DFT results

[r2SCAN] CaC2-II in C2/c: isotropic shear modulus μ (Hill approximation) = 18.29 GPa, E_Hill = 49.50 GPa, Poisson's ratio (Hill) = 0.353, polycrystalline longitudinal sound velocity = 6.041 km s⁻¹, transverse sound velocity v_t of the polycrystalline aggregate = 2.879 km s⁻¹
[MACE-MPA-0 (machine-learned potential)] NaGaGeSe4 in I-4, no. 82, lattice fixed to that of AgGaGeSe4: isotropic shear modulus μ (Hill approximation) = 10.87 GPa, E_Hill = 29.45 GPa, elastic stiffness coefficient c11 = 44.04 GPa, elastic stiffness coefficient c12 = 25.03 GPa, elastic stiffness coefficient c13 = 31.31 GPa, elastic stiffness coefficient c33 = 42.60 GPa
[PBEsol] AgCd2InSe4 in I-42m, no. 121: isotropic shear modulus μ (Hill approximation) = 14.82 GPa, E_Hill = 40.66 GPa, elastic stiffness coefficient c11 = 64.42 GPa, elastic stiffness coefficient c12 = 47.52 GPa, elastic stiffness coefficient c13 = 47.13 GPa, elastic stiffness coefficient c33 = 63.77 GPa
[PET-OMAD-S (machine-learned potential)] BaCaAg4Ge2S8 in P222, no. 16: isotropic shear modulus μ (Hill approximation) = 17.08 GPa, E_Hill = 45.71 GPa, Poisson's ratio (Hill) = 0.338, polycrystalline longitudinal sound velocity = 3.809 km s⁻¹, transverse sound velocity v_t of the polycrystalline aggregate = 1.883 km s⁻¹, θ_D from elastic constants = 225.3 K
[MACE-MPA-0 (machine-learned potential)] Cd4SnS4Te in R3m, no. 160: isotropic shear modulus μ (Hill approximation) = 20.54 GPa, E_Hill = 55.14 GPa, elastic stiffness coefficient c11 = 80.99 GPa, elastic stiffness coefficient c12 = 48.26 GPa, elastic stiffness coefficient c13 = 44.46 GPa, elastic stiffness coefficient c33 = 88.06 GPa
[PBEsol] SnPb2S3 in P-3m1: isotropic shear modulus μ (Hill approximation) = 33.31 GPa, E_Hill = 84.29 GPa, elastic stiffness coefficient c11 = 102.0 GPa, elastic stiffness coefficient c12 = 30.70 GPa, elastic stiffness coefficient c13 = 46.59 GPa, elastic stiffness coefficient c33 = 86.42 GPa
[PET-OMat-S (machine-learned potential)] Hf4Ni3Co in Pmmm: isotropic shear modulus μ (Hill approximation) = 36.56 GPa, E_Hill = 101.3 GPa, Poisson's ratio (Hill) = 0.385, polycrystalline longitudinal sound velocity = 3.973 km s⁻¹, transverse sound velocity v_t of the polycrystalline aggregate = 1.718 km s⁻¹, θ_D from elastic constants = 229.8 K
[MACE-MPA-0 (machine-learned potential)] Ag4CuAl5 in P4/mmm, no. 123: isotropic shear modulus μ (Hill approximation) = 17.14 GPa, E_Hill = 48.17 GPa, elastic stiffness coefficient c11 = 119.9 GPa, elastic stiffness coefficient c12 = 68.66 GPa, elastic stiffness coefficient c13 = 72.48 GPa, elastic stiffness coefficient c33 = 100.4 GPa
[SevenNet-l3i5 (machine-learned potential)] SrHfSb in I4/mmm, no. 139: isotropic shear modulus μ (Hill approximation) = 22.68 GPa, E_Hill = 58.19 GPa, elastic stiffness coefficient c11 = 80.68 GPa, elastic stiffness coefficient c12 = 45.79 GPa, elastic stiffness coefficient c13 = 28.83 GPa, elastic stiffness coefficient c33 = 51.98 GPa
[PET-OMat-S (machine-learned potential)] AuCuAgSn in Ama2, no. 40: isotropic shear modulus μ (Hill approximation) = 16.50 GPa, E_Hill = 46.22 GPa, Poisson's ratio (Hill) = 0.401, polycrystalline longitudinal sound velocity = 2.987 km s⁻¹, transverse sound velocity v_t of the polycrystalline aggregate = 1.217 km s⁻¹, θ_D from elastic constants = 156.1 K
[PBEsol] vanadium phosphide in I41md, no. 109: isotropic shear modulus μ (Hill approximation) = 121.8 GPa, E_Hill = 302.3 GPa, elastic stiffness coefficient c11 = 334.4 GPa, elastic stiffness coefficient c12 = 176.6 GPa, elastic stiffness coefficient c13 = 119.3 GPa, elastic stiffness coefficient c33 = 275.7 GPa
[PET-OMat-S (machine-learned potential)] NbCr3CN3 in P3m1, no. 156: isotropic shear modulus μ (Hill approximation) = 177.6 GPa, E_Hill = 438.9 GPa, elastic stiffness coefficient c11 = 440.0 GPa, elastic stiffness coefficient c12 = 103.7 GPa, elastic stiffness coefficient c13 = 203.4 GPa, elastic stiffness coefficient c33 = 701.6 GPa